r2SCAN with spin–orbit coupling gives TiNbPd6 intermetallic (space group P4/mmm) a μ_orb of Ti (spins ∥ c) of 0.006 μB.

r2SCAN with HSE06 band edges gives a chlorine atom occupying an oxygen lattice site in potassium niobium oxide KNb3O8 (space group Cmcm) (8f (0, 0.43, 0.56), growth conditions giving the lowest defect formation energy) (remark: further charges may be stable) a midgap formation energy of -0.34 eV.

r2SCAN meta-GGA predicts that La8AuSn2 intermetallic (space group C2/m) has a gold electric field gradient (Vzz) of -6.18 ×10²¹ V/m², an asymmetry parameter of the electric field gradient at Au of 0.04, a modulus of the gold nuclear quadrupole coupling e²Qq/h of 81.8 MHz and a maximum gold nuclear quadrupole resonance (NQR) frequency of 40.9 MHz.

r2SCAN with spin–orbit coupling predicts that V2Pd2Pt intermetallic (space group Cmmm) has an orbital moment per V atom for M ∥ [1 0.01 0] of 0.005 μB.

r2SCAN+rVV10 predicts that the yttrium telluride Y5Te2 (space group C2/c) has an Y 4d partial density of states at the Fermi level per eV per Y atom of 0.87, a Te 5s partial density of states at the Fermi level per eV per Te atom of 0.010 and a Te 5p partial density of states at the Fermi level per eV per Te atom of 0.074.

r2SCAN+U predicts that Sr2EuV2O8 (space group R-3m) has a Curie point Tc of 0.50 K, a MFA critical temperature Tc of 1.0 K, a Curie-Weiss temperature θCW of 1.0 K and a total magnon bandwidth W_mag of 0.11 meV.

r2SCAN meta-GGA predicts that AuO8RbSe2 (space group C2/m) (temp. 300 K) has a median mean free path Λ of thermal energy carriers of 3.5 nm and a median phonon lifetime (heat-carrying modes) of 2.0 ps.

r2SCAN+rVV10 with HSE06 band edges gives R-3m GeSb2Te4(0001) on P63/mmc K3P(0001) (remark: this method missed its lab check) a band offset VBM(film) − VBM(substrate) of -0.01 eV and a band offset CBM(film) − CBM(substrate) of -0.76 eV.